Simulation summary

formula & space group & case & theory & remark & binding energy to the dislocation (positive if they attract, Fermi level 0.51 eV above the valence band) [eV] & binding energy to the dislocation (positive if they attract, Fermi level 2.07 eV above the valence band) [eV] \\
\hline
SiC & P6₃mc, hexagonal & interstitial N at the core of the basal 90° Shockley partial dislocation with C core atoms, 4H polytype, Burgers vector 1/3⟨1-100⟩, line along ⟨11-20⟩, glide plane (0001), core structure: glide set, with the single-period reconstruction, one defect per 12.3 Å of line & DFT (r2SCAN) & this method missed its lab check in Si; the core shifts or is rebuilt, so it depends on the defects' spacing & 6.72 & 5.36 \\